The band of the Si-H stretch of SiH2 bonded to I and O (2 modes per cell) at the reacting site after the step O-H* + SiH2I2 → O-SiH2I* + HI on OH-terminated amorphous SiO2 (4.1 OH nm⁻²) (1.5 nm² cell) was studied in rev-vdW-DF2 (remark: one small patch, and a learned potential made the glass; the product may have lower forms), where its average bond length for the stretching mode equals 1.485 angstrom.
the gas-phase reaction Ru(C2H5)Cp(CO) + Si(OH)(NH2)3 → RuH(OSi(NH2)3)(C2H5)Cp(CO) (second reactant: a molecular model of a silanol on nitride; surface modeled: silicon nitride) was studied in transition-state theory with Eckart tunneling on PW6B95-D3(BJ)//ωB97X-D3(BJ) (remark: not checked against measurements), where its log10(k∞/cm³ molecule⁻¹ s⁻¹) at 100 °C equals -28.4, its log10(k∞/cm³ molecule⁻¹ s⁻¹) at 200 °C equals -25.9, its log10(k∞/cm³ molecule⁻¹ s⁻¹) at 300 °C equals -24.2 and its log10(k∞/cm³ molecule⁻¹ s⁻¹) at 400 °C equals -23.0.
N-doped amorphous In-Ga-O (one N_O, In:Ga = 1:5) (at an O site originally bonded to Ga at 1.87 Å, Ga at 1.94 Å, In at 2.16 Å) was studied in HISS (remark: a learned potential made the glass; not checked against measurements, and a related check on crystals missed; one site in one model), where its incorporation energy of ½N2 into the O vacancy (initial charge 0, final charge -1, Fermi energy at the CBM, negative if exothermic) equals -1.60 eV and its incorporation energy of ½N2 into the O vacancy (initial charge +2, final charge -1, Fermi energy at the CBM, negative if exothermic) equals -3.25 eV.
Within DD-r²SCAN, As on Hf's site in monoclinic HfO2 (P21/c) (net spin 0 μB at charge +1 and 1 μB at charge 0) (remark: one charge is never the lowest (negative U)) is found to have a generalized coordinate change ΔQ, charge states +1/0 of 5.19 amu^½ Å and a maximum atomic displacement between charge states +1 and 0 of 0.54 angstrom.
Within ωB97M-V//ωB97X-D3(BJ), the gas-phase dissociative ionization e⁻ + TiCl3Br → TiCl3 + Br⁺ + 2 e⁻ (remark: not checked against measurements; unsure, as CCSD(T) disagrees) is found to have a thermodynamic threshold (T = 0 K) of 14.56 eV.
Within r²SCAN molecular dynamics, the recoil ejection of Mo from the surface of (110) surface of molybdenum, initially bare, with 3.6 hydrogen atoms added per square nanometer (kick along the outward normal to the Mo atom, which has 10 Mo-Mo and 1 Mo-H bonds to the surface and lies 1.07 Å below the highest atom, 0.84 nm² cell at 0 K) (remark: not checked against measurements) is found to have an estimated outward kinetic energy Ek retained by the molybdenum atom after ejection by a recoil of 8.206 eV of 0.34 eV and an estimated outward kinetic energy Ek retained by the molybdenum atom after ejection by a recoil of 10.79 eV of 2.99 eV.
Within HSE06 + one-dimensional multiphonon theory, Sb incorporated on the Ga sublattice in ZnGaInO4 (P2/m, monoclinic) (with its cations ordered, net spin 1 μB at charge +1 and 0 μB at charge 0) (remark: one charge is never the lowest (negative U); other routes probably dominate; such values missed their lab check badly, and real capture can be far faster) is found to have a direct nonradiative multiphonon hole capture cross section at T = 300 K, initial charge state 0 of 6.3e-23 cm², a direct nonradiative multiphonon hole capture cross section at T = 150 K, initial charge state 0 of 4.3e-24 cm², a direct nonradiative multiphonon hole capture cross section at T = 450 K, initial charge state 0 of 5.8e-22 cm², a hole capture coefficient Cp at 300 K by direct multiphonon capture, initial charge state 0 of 5.1e-16 cm³/s and an Ea(σp) near 300 K, q = 0 before capture of 0.13 eV.
Within HSE06 on r²SCAN geometries, a Ga atom (bonded to 5 O at 1.90 to 2.00 Å) in amorphous In-Ga oxide (In:Ga = 1:2) (defect-free, quenched sample 2) (remark: such values missed their lab check; a learned potential made the glass; the sign means little, as η is near 1) is found to have a ⁷¹Ga quadrupolar coupling constant C_Q of -16.6 MHz.
the first transition state in the aqueous oxidation of the Ga-P bond of GaCl2(H2O)-PH2 (a cluster model of GaP) by Br2 (3 further explicit waters, etchant at 1 mol/L, multistep oxidation; at this point: P-Br forms and Br-Br breaks) was studied in B3LYP-D4/C-PCM, where its Ga–P distance to the leaving group equals 2.366 angstrom and its imaginary frequency magnitude equals 68 cm-1.
Within rev-vdW-DF2//r²SCAN+rVV10, the reaction [C2H5O]* + Ru(tmm)(CO)3 → [C2H5O]Ru(tmm)(CO)2* + CO (Ru(tmm)(CO)3 = tricarbonyl(trimethylenemethane)ruthenium) at a full inhibitor layer of ethanol (bound by EtOH + OH* → C2H5O* + H2O; 5.4 per nm²), less one molecule per cell, on a-Al2O3 with a surface OH coverage of 7.2 per nm² (1.11 nm² cell) (remark: not checked against measurements; a spectator ligand has slipped on or left its metal; from a constrained structure, not a true saddle; one patch of a glass that a learned potential made; the slab has a lower form; the true top may be higher) is found to have a TS energy relative to separated reactants of 1.71 eV and an Ea from the adsorbed state of 2.37 eV.
The N interstitial in RhSi (Pnma, orthorhombic) was studied in RPBE + defect scattering theory (remark: not checked against measurements; only the initial slope, as a whole at.% may add far less), where its direction-averaged residual resistivity per atomic percent in the dilute limit equals 312 μΩ cm per at.%.
Within harmonic transition-state theory on optB88-vdW//rev-vdW-DF2, the reaction cyclo[C(CH2CH3)(Si)CHCHCHCH]* → (EtCp)* + Si* on Si-terminated NiSi2(111) (remark: the same calculation in rev-vdW-DF2 missed its lab check on barriers) is found to have a log10 of the rate constant of the forward reaction in s⁻¹ at 200 °C of 5.0, a log10 of the rate constant of the forward reaction in s⁻¹ at 300 °C of 6.5, a log10 of the rate constant of the forward reaction in s⁻¹ at 400 °C of 7.7 and a base-10 logarithm of the per-site reverse rate constant in s⁻¹ at 300 °C and unit coverages of 1.9.